First-principles data

RbTmO2 in R-3m
functional: r2SCAN
remark: doubtful: the run may have ended in a false, metastable or unconverged electronic or spin state
DOS near EF (about ±0.2 eV): 1.380 states/eV per atom
mean Fermi velocity ⟨vF⟩: 0.132 10⁵ m/s
spin polarization ratio near the Fermi energy: -100 %

Ga1 Pd1 Rh1 Zn1 in F4̄3m, (110) surface, t_film = 4.2 Å
functional: PBEsol
DOS near EF (about ±0.2 eV): 0.420 states/eV per atom